Calculations on Ba6Tc2N6O (R-3) with PET-OMat-S (machine-learned potential) yield a B0 of 43 GPa.